First-principles data

Calculations on AsPPd [Cc, No. 9] with PET-OMat-S (machine-learned potential) yield a speed of sound (shear waves, polycrystal) of 2.645 km s⁻¹ and a θD from elastic constants of 329.8 K.

With GFN1-xTB (tight binding), we obtain for CdHgPb6Se2Te6 [Imm2, No. 44] a speed of sound (shear waves, polycrystal) of 1.981 km s⁻¹ and a θD from elastic constants of 215.4 K.

Calculations on In3Al3P2As4 [C222] with MACE-MPA-0 (machine-learned potential) yield a speed of sound (shear waves, polycrystal) of 2.592 km s⁻¹ and a θD from elastic constants of 294.2 K.

Calculations on CoIn9KNi [P-6m2, No. 187] with MACE-MPA-0 (machine-learned potential) yield a speed of sound (shear waves, polycrystal) of 1.638 km s⁻¹ and a θD from elastic constants of 187.2 K.